gaseous Ga(NH2) (name: amidogallium) was studied in binary-encounter-Bethe (BEB) theory on G0W0 levels//ωB97X-D3(BJ) (remark: not checked against measurements), where its electron-impact total ionization cross section (TICS) at 70 eV equals 6.43 Å², its electron-impact total ionization cross section (TICS) at 100 eV equals 6.25 Å², its electron-impact total ionization cross section (TICS) at 200 eV equals 5.13 Å², its electron-impact total ionization cross section (TICS) at 500 eV equals 3.24 Å² and its electron-impact total ionization cross section (TICS) at 1000 eV equals 2.07 Å².
Within binary-encounter-Bethe (BEB) theory on G0W0 levels//ωB97X-D3(BJ), gaseous TeMe(SiH3) (name: methyl(silyl)tellurium) (remark: not checked against measurements) is found to have an electron-impact total ionization cross section (TICS) at 70 eV of 13.6 Å², an electron-impact total ionization cross section (TICS) at 100 eV of 12.5 Å², an electron-impact total ionization cross section (TICS) at 200 eV of 9.15 Å², an electron-impact total ionization cross section (TICS) at 500 eV of 5.04 Å² and an electron-impact total ionization cross section (TICS) at 1000 eV of 2.97 Å².
Within binary-encounter-Bethe (BEB) theory on G0W0 levels//ωB97X-D3(BJ), gaseous P(OEt)3 (name: triethoxyphosphine) (remark: not checked against measurements) is found to have an electron-impact total ionization cross section (TICS) at 70 eV of 25.8 Å², an electron-impact total ionization cross section (TICS) at 100 eV of 25.4 Å², an electron-impact total ionization cross section (TICS) at 200 eV of 20.5 Å², an electron-impact total ionization cross section (TICS) at 500 eV of 12.2 Å² and an electron-impact total ionization cross section (TICS) at 1000 eV of 7.44 Å².
gaseous CoCl(NH2) (name: amidochlorocobalt) was studied in binary-encounter-Bethe (BEB) theory on G0W0 levels//ωB97X-D3(BJ) (remark: not checked against measurements), where its electron-impact total ionization cross section (TICS) at 70 eV equals 9.55 Å², its electron-impact total ionization cross section (TICS) at 100 eV equals 9.58 Å², its electron-impact total ionization cross section (TICS) at 200 eV equals 8.15 Å², its electron-impact total ionization cross section (TICS) at 500 eV equals 5.16 Å² and its electron-impact total ionization cross section (TICS) at 1000 eV equals 3.24 Å².
Within binary-encounter-Bethe (BEB) theory on G0W0 levels//ωB97X-D3(BJ), gaseous SnMe3Ph (name: trimethyl(phenyl)tin) (remark: not checked against measurements) is found to have an electron-impact total ionization cross section (TICS) at 70 eV of 28.4 Å², an electron-impact total ionization cross section (TICS) at 100 eV of 27.2 Å², an electron-impact total ionization cross section (TICS) at 200 eV of 21.0 Å², an electron-impact total ionization cross section (TICS) at 500 eV of 12.0 Å² and an electron-impact total ionization cross section (TICS) at 1000 eV of 7.23 Å².
gaseous Pt(CO)2(NH3) (name: amminedicarbonylplatinum) was studied in binary-encounter-Bethe (BEB) theory on G0W0 levels//ωB97X-D3(BJ) (remark: not checked against measurements), where its electron-impact total ionization cross section (TICS) at 70 eV equals 17.4 Å², its electron-impact total ionization cross section (TICS) at 100 eV equals 17.2 Å², its electron-impact total ionization cross section (TICS) at 200 eV equals 14.1 Å², its electron-impact total ionization cross section (TICS) at 500 eV equals 8.53 Å² and its electron-impact total ionization cross section (TICS) at 1000 eV equals 5.24 Å².
gaseous Sn(OH)(acac) (name: (acetylacetonato)(hydroxo)tin) was studied in binary-encounter-Bethe (BEB) theory on G0W0 levels//ωB97X-D3(BJ) (remark: not checked against measurements), where its electron-impact total ionization cross section (TICS) at 70 eV equals 21.3 Å², its electron-impact total ionization cross section (TICS) at 100 eV equals 21.0 Å², its electron-impact total ionization cross section (TICS) at 200 eV equals 16.9 Å², its electron-impact total ionization cross section (TICS) at 500 eV equals 10.1 Å² and its electron-impact total ionization cross section (TICS) at 1000 eV equals 6.15 Å².
gaseous pyridine was studied in binary-encounter-Bethe (BEB) theory on G0W0 levels//ωB97X-D3(BJ) (remark: not checked against measurements), where its electron-impact total ionization cross section (TICS) at 70 eV equals 13.2 Å², its electron-impact total ionization cross section (TICS) at 100 eV equals 12.9 Å², its electron-impact total ionization cross section (TICS) at 200 eV equals 10.3 Å², its electron-impact total ionization cross section (TICS) at 500 eV equals 6.07 Å² and its electron-impact total ionization cross section (TICS) at 1000 eV equals 3.68 Å².
Within binary-encounter-Bethe (BEB) theory on G0W0 levels//ωB97X-D3(BJ), gaseous ZnEt(OSiMe3) (name: ethyl(trimethylsiloxo)zinc) (remark: not checked against measurements) is found to have an electron-impact total ionization cross section (TICS) at 70 eV of 23.3 Å², an electron-impact total ionization cross section (TICS) at 100 eV of 22.9 Å², an electron-impact total ionization cross section (TICS) at 200 eV of 18.6 Å², an electron-impact total ionization cross section (TICS) at 500 eV of 11.3 Å² and an electron-impact total ionization cross section (TICS) at 1000 eV of 7.01 Å².
Within binary-encounter-Bethe (BEB) theory on G0W0 levels//ωB97X-D3(BJ), gaseous nPr (name: propyl radical) (remark: not checked against measurements) is found to have an electron-impact total ionization cross section (TICS) at 70 eV of 8.96 Å², an electron-impact total ionization cross section (TICS) at 100 eV of 8.66 Å², an electron-impact total ionization cross section (TICS) at 200 eV of 6.79 Å², an electron-impact total ionization cross section (TICS) at 500 eV of 3.93 Å² and an electron-impact total ionization cross section (TICS) at 1000 eV of 2.37 Å².
gaseous MoCl5(NHMe2) (name: pentachloro(dimethylamine)molybdenum) was studied in binary-encounter-Bethe (BEB) theory on G0W0 levels//ωB97X-D3(BJ) (remark: not checked against measurements), where its electron-impact total ionization cross section (TICS) at 70 eV equals 31.5 Å², its electron-impact total ionization cross section (TICS) at 100 eV equals 30.2 Å², its electron-impact total ionization cross section (TICS) at 200 eV equals 23.5 Å², its electron-impact total ionization cross section (TICS) at 500 eV equals 13.5 Å² and its electron-impact total ionization cross section (TICS) at 1000 eV equals 8.14 Å².
Within binary-encounter-Bethe (BEB) theory on G0W0 levels//ωB97X-D3(BJ), gaseous ReO2(OH) (name: hydroxodioxorhenium) (remark: not checked against measurements) is found to have an electron-impact total ionization cross section (TICS) at 70 eV of 9.66 Å², an electron-impact total ionization cross section (TICS) at 100 eV of 9.79 Å², an electron-impact total ionization cross section (TICS) at 200 eV of 8.32 Å², an electron-impact total ionization cross section (TICS) at 500 eV of 5.18 Å² and an electron-impact total ionization cross section (TICS) at 1000 eV of 3.21 Å².
Within binary-encounter-Bethe (BEB) theory on G0W0 levels//ωB97X-D3(BJ), gaseous SiCl2(NMe3) (name: dichloro(trimethylamine)silicon) (remark: not checked against measurements) is found to have an electron-impact total ionization cross section (TICS) at 70 eV of 22.1 Å², an electron-impact total ionization cross section (TICS) at 100 eV of 21.1 Å², an electron-impact total ionization cross section (TICS) at 200 eV of 16.2 Å², an electron-impact total ionization cross section (TICS) at 500 eV of 9.29 Å² and an electron-impact total ionization cross section (TICS) at 1000 eV of 5.57 Å².
Within binary-encounter-Bethe (BEB) theory on Hartree-Fock orbitals with an ωB97M-V threshold, gaseous Y(vinyl)3 (name: trivinylyttrium) (remark: not checked against measurements) is found to have an electron-impact total ionization cross section (TICS) at 70 eV of 19.2 Å², an electron-impact total ionization cross section (TICS) at 100 eV of 18.5 Å², an electron-impact total ionization cross section (TICS) at 200 eV of 14.4 Å², an electron-impact total ionization cross section (TICS) at 500 eV of 8.36 Å² and an electron-impact total ionization cross section (TICS) at 1000 eV of 5.05 Å².
Within binary-encounter-Bethe (BEB) theory on G0W0 levels//ωB97X-D3(BJ), gaseous SiCpF2 (name: (cyclopentadienyl)difluorosilicon) (remark: not checked against measurements) is found to have an electron-impact total ionization cross section (TICS) at 70 eV of 16.4 Å², an electron-impact total ionization cross section (TICS) at 100 eV of 16.2 Å², an electron-impact total ionization cross section (TICS) at 200 eV of 13.2 Å², an electron-impact total ionization cross section (TICS) at 500 eV of 7.98 Å² and an electron-impact total ionization cross section (TICS) at 1000 eV of 4.89 Å².
gaseous Hf(NH2)2(NMe2)2 (name: diamidobis(dimethylamido)hafnium) was studied in binary-encounter-Bethe (BEB) theory on G0W0 levels//ωB97X-D3(BJ) (remark: not checked against measurements), where its electron-impact total ionization cross section (TICS) at 70 eV equals 28.8 Å², its electron-impact total ionization cross section (TICS) at 100 eV equals 27.9 Å², its electron-impact total ionization cross section (TICS) at 200 eV equals 22.1 Å², its electron-impact total ionization cross section (TICS) at 500 eV equals 12.9 Å² and its electron-impact total ionization cross section (TICS) at 1000 eV equals 7.81 Å².
gaseous Co(SiH3)(CO)4 (name: tetracarbonyl(silyl)cobalt) was studied in binary-encounter-Bethe (BEB) theory on G0W0 levels//ωB97X-D3(BJ) (remark: not checked against measurements), where its electron-impact total ionization cross section (TICS) at 70 eV equals 18.7 Å², its electron-impact total ionization cross section (TICS) at 100 eV equals 19.2 Å², its electron-impact total ionization cross section (TICS) at 200 eV equals 16.7 Å², its electron-impact total ionization cross section (TICS) at 500 eV equals 10.6 Å² and its electron-impact total ionization cross section (TICS) at 1000 eV equals 6.69 Å².
gaseous AsEt3 (name: triethylarsine) was studied in binary-encounter-Bethe (BEB) theory on G0W0 levels//ωB97X-D3(BJ) (remark: not checked against measurements), where its electron-impact total ionization cross section (TICS) at 70 eV equals 23.0 Å², its electron-impact total ionization cross section (TICS) at 100 eV equals 21.9 Å², its electron-impact total ionization cross section (TICS) at 200 eV equals 16.9 Å², its electron-impact total ionization cross section (TICS) at 500 eV equals 9.66 Å² and its electron-impact total ionization cross section (TICS) at 1000 eV equals 5.80 Å².
Within binary-encounter-Bethe (BEB) theory on G0W0 levels//ωB97X-D3(BJ), gaseous TiH2Cl (name: chlorodihydridotitanium) (remark: not checked against measurements) is found to have an electron-impact total ionization cross section (TICS) at 70 eV of 8.25 Å², an electron-impact total ionization cross section (TICS) at 100 eV of 7.94 Å², an electron-impact total ionization cross section (TICS) at 200 eV of 6.23 Å², an electron-impact total ionization cross section (TICS) at 500 eV of 3.64 Å² and an electron-impact total ionization cross section (TICS) at 1000 eV of 2.20 Å².
Within binary-encounter-Bethe (BEB) theory on G0W0 levels//ωB97X-D3(BJ), gaseous C2H5 (name: ethyl radical) (remark: not checked against measurements) is found to have an electron-impact total ionization cross section (TICS) at 70 eV of 6.14 Å², an electron-impact total ionization cross section (TICS) at 100 eV of 5.93 Å², an electron-impact total ionization cross section (TICS) at 200 eV of 4.64 Å², an electron-impact total ionization cross section (TICS) at 500 eV of 2.69 Å² and an electron-impact total ionization cross section (TICS) at 1000 eV of 1.62 Å².
gaseous TiI4 (name: titanium tetraiodide) was studied in binary-encounter-Bethe (BEB) theory on G0W0 levels//ωB97X-D3(BJ) (remark: not checked against measurements), where its electron-impact total ionization cross section (TICS) at 70 eV equals 25.1 Å², its electron-impact total ionization cross section (TICS) at 100 eV equals 23.0 Å², its electron-impact total ionization cross section (TICS) at 200 eV equals 16.8 Å², its electron-impact total ionization cross section (TICS) at 500 eV equals 9.27 Å² and its electron-impact total ionization cross section (TICS) at 1000 eV equals 5.48 Å².
gaseous VEtCl3 (name: trichloro(ethyl)vanadium) was studied in binary-encounter-Bethe (BEB) theory on G0W0 levels//ωB97X-D3(BJ) (remark: not checked against measurements), where its electron-impact total ionization cross section (TICS) at 70 eV equals 19.6 Å², its electron-impact total ionization cross section (TICS) at 100 eV equals 19.0 Å², its electron-impact total ionization cross section (TICS) at 200 eV equals 15.0 Å², its electron-impact total ionization cross section (TICS) at 500 eV equals 8.78 Å² and its electron-impact total ionization cross section (TICS) at 1000 eV equals 5.31 Å².
Within binary-encounter-Bethe (BEB) theory on G0W0 levels//ωB97X-D3(BJ), gaseous Zr(tBu)Cl3 (name: (tert-butyl)trichlorozirconium) (remark: not checked against measurements) is found to have an electron-impact total ionization cross section (TICS) at 70 eV of 26.2 Å², an electron-impact total ionization cross section (TICS) at 100 eV of 25.2 Å², an electron-impact total ionization cross section (TICS) at 200 eV of 19.6 Å², an electron-impact total ionization cross section (TICS) at 500 eV of 11.3 Å² and an electron-impact total ionization cross section (TICS) at 1000 eV of 6.81 Å².
gaseous PO (name: phosphorus monoxide) was studied in binary-encounter-Bethe (BEB) theory on G0W0 levels//ωB97X-D3(BJ) (remark: not checked against measurements), where its electron-impact total ionization cross section (TICS) at 70 eV equals 4.81 Å², its electron-impact total ionization cross section (TICS) at 100 eV equals 4.71 Å², its electron-impact total ionization cross section (TICS) at 200 eV equals 3.78 Å², its electron-impact total ionization cross section (TICS) at 500 eV equals 2.24 Å² and its electron-impact total ionization cross section (TICS) at 1000 eV equals 1.36 Å².